Computed values

Al2CaSi2 (P63/mmc) by r2SCAN+SOC → DOS within ~0.4 eV of EF 0.146 states/eV per atom
Nb3Pt2Ti4 (P-3m1), neutral niobium vacancy defect (14-fold site), periodic cell with 36 atoms by DFT-HSE06 → DOS within ~0.4 eV of EF 0.541 states/eV per atom
MgNi2Sc3 (P4/mmm) by DFT-HSE06 → DOS within ~0.4 eV of EF 0.545 states/eV per atom
Mo2S7SeV2 (P1) by GAM → DOS within ~0.4 eV of EF 0.572 states/eV per atom
L12 Pd3Ti by HSE12s → DOS within ~0.4 eV of EF 0.521 states/eV per atom
Ga2NiPtSr (P4/nmm), neutral nickel vacancy defect, periodic cell with 30 atoms by MS1 → DOS within ~0.4 eV of EF 0.490 states/eV per atom
ScHfZrZn3 (I4/mmm) by DFT-HSE06 → DOS within ~0.4 eV of EF 0.483 states/eV per atom, enthalpy of mixing ΔH_mix from the P4/mmm end members ScZr2Zn3 and ScHf2Zn3 -0.417 meV atom⁻¹
BiPSc2 (R-3m), zirconium at the scandium position, 1 in every 14 substituted by DFT-HSE06 → DOS within ~0.4 eV of EF 0.274 states/eV per atom
CuIr3 (C2/m), neutral iridium vacancy defect (next to 3 Cu and 9 Ir), periodic cell with 36 atoms by DFT-r2SCAN → DOS within ~0.4 eV of EF 0.920 states/eV per atom
AlAu4MgPd6 (Amm2) by r2SCAN-L → DOS within ~0.4 eV of EF 0.314 states/eV per atom
BiCaCoLa2 (P2/m), barium at the lanthanum position, 1 in every 12 substituted by r2SCAN+SOC → DOS within ~0.4 eV of EF 0.535 states/eV per atom
Hf2NbS10Zr2 (P-3m1), neutral sulfur-on-zirconium antisite, periodic cell with 45 atoms by HSE06+D3(BJ) → DOS within ~0.4 eV of EF 0.164 states/eV per atom
TaNb2Mo2Si10 (Fmmm), neutral Si vacancy (next to 2 Mo, 5 Si and 3 Ta), 45-atom cell by DFT-HSE06 → DOS within ~0.4 eV of EF 0.274 states/eV per atom
Mg2ZrPt9 (P4/mmm), neutral Mg-on-Pt antisite (site 1 of 4), 24-atom cell by HSE12s → DOS within ~0.4 eV of EF 0.478 states/eV per atom
cubic Laves phase Cr2Nb, silicon at the chromium position, 1 in every 16 substituted by DFT-HSE06 → DOS within ~0.4 eV of EF 0.595 states/eV per atom
CoMo2Rh5 (Amm2) by DFT-r2SCAN → DOS within ~0.4 eV of EF 0.683 states/eV per atom, spin polarisation near the Fermi level 1.02 %, highest spin moment of any atom 1.753 Bohr magnetons
Au8Al3 (R-3c) by vdW-DF-cx → DOS within ~0.4 eV of EF 0.197 states/eV per atom
MoSi2-type Au2Al (I4/mmm), Cr substituting for Al, 1 in 9 by HSE12s → DOS within ~0.4 eV of EF 0.218 states/eV per atom, spin polarisation near the Fermi level 2.02 %, net spin magnetization integrated over the cell 3.851 Bohr magnetons, highest spin moment of any atom 3.869 Bohr magnetons
Ga2AlNAs2 (Cm) by r2SCAN+D4 → DOS within ~0.4 eV of EF 0.026 states/eV per atom
In3Pd2PtY3 (P31m), neutral palladium vacancy defect, periodic cell with 27 atoms by DFT-HSE06 → DOS within ~0.4 eV of EF 0.557 states/eV per atom
LaSe5Y4 (R-3m), neutral hydrogen interstitial defect, periodic cell with 30 atoms by DFT-r2SCAN → DOS within ~0.4 eV of EF 0.462 states/eV per atom
TiWRu3Co2Ni (I212121) by DFT-PBEsol → DOS within ~0.4 eV of EF 0.987 states/eV per atom, enthalpy of mixing ΔH_mix from the P-4m2 end members TiWRu3Co3 and TiWRu3Ni3 -2.902 meV atom⁻¹
CoSe4V2 (C2/m) by DFT-PBEsol (remark: doubtful: the average over energy may be far from the value at the Fermi level itself, and can even change the other way) → DOS within ~0.4 eV of EF 0.751 states/eV per atom
Nb3Ru (P4/mmm), molybdenum at the niobium position (next to 8 Nb), 1 in every 24 substituted by DFT-r2SCAN → DOS within ~0.4 eV of EF 0.567 states/eV per atom
Hf2VS4Se2 (P-3m1), neutral Hf-on-V antisite, 36-atom cell by rVV10 → DOS within ~0.4 eV of EF 0.259 states/eV per atom, spin polarisation near the Fermi level 61.99 %, net spin magnetization integrated over the cell 3.201 Bohr magnetons, highest spin moment of any atom 1.199 Bohr magnetons
BaCaZn (P4/nmm), copper at the zinc position, 1 in every 8 substituted by DFT-r2SCAN → DOS within ~0.4 eV of EF 0.901 states/eV per atom
Al8Mn4Sc (C2/m) by DFT-HSE06 → DOS within ~0.4 eV of EF 0.320 states/eV per atom
Ni2YZn (Pmma) by rVV10 → DOS within ~0.4 eV of EF 0.710 states/eV per atom
AgGaTe2 (R3m) by r2SCAN-L → DOS within ~0.4 eV of EF 0.258 states/eV per atom
CoFe3N4 (P-43m) by DFT-r2SCAN → DOS within ~0.4 eV of EF 0.534 states/eV per atom, enthalpy of mixing ΔH_mix from the F-43m end members CoN and FeN -19.31 meV atom⁻¹
AuBaSbSe3 (P21/m), cadmium at the antimony position, 1 in every 4 substituted by DFT-HSE06 → DOS within ~0.4 eV of EF 0.053 states/eV per atom
CGaTi2 MAX phase (P63/mmc), molybdenum at the titanium position, 1 in every 16 substituted by WC → DOS within ~0.4 eV of EF 0.384 states/eV per atom